SiO₂ (amorphous, 4.1 surface F per nm²), surface O atom (bonded to 2 Si, and to Hf of the adsorbate; 0.5 Å below the adsorbate-free surface's top heavy atom) beside intact adsorbed HfCp(NMe2)3, adsorbed at an areal density of 0.69/nm² / PBEsol ΔSCF on r2SCAN+rVV10 geometries (remark: its lab check passed, but had no case like this; one small patch, and a learned potential made the glass; the surface is metastable, as it has a lower form) / O 1s binding energy (referenced to the vacuum level of the adsorbate-free surface, calibrated to one measured line) 538.07 eV / O 1s core-level shift with respect to the substrate line -0.70 eV
hydroxylated wurtzite ZnO(0001) surface with 5.6 OH per nm² in bridge sites, surface O atom (bonded to H and Zn; accepting an H bond from O; 0.7 Å above the adsorbate-free surface's top heavy atom) beside reacted H2O2 (split into HO2 (on Zn) and H (on O)), adsorbed at an areal density of 0.92/nm² / HSE06 ΔSCF on r2SCAN+rVV10 geometries (remark: the slab has an unscreened polarization field; the slab's own field lowers the top's lines by roughly 0.2 eV against the substrate's; other products may be lower) / O 1s binding energy (referenced to the vacuum level of the adsorbate-free surface, calibrated to one measured line) 534.12 eV / O 1s core-level shift with respect to the substrate line 1.01 eV
bare (001) surface of monoclinic HfO₂, O atom (bonded to 2 O) of intact adsorbed O3, adsorbed at an areal density of 0.95/nm² / PBEsol ΔSCF on r2SCAN+rVV10 geometries (remark: its lab check passed, but had no case like this; the surface is metastable, as it has a lower form; at best metastable, as a reacted form is lower; a bond of the surface opens; less sure, as electrons probably drifted into a level that the hole pulls down) / O 1s binding energy (referenced to the vacuum level of the adsorbate-free surface, calibrated to one measured line) 540.54 eV / O 1s core-level shift with respect to the substrate line 4.36 eV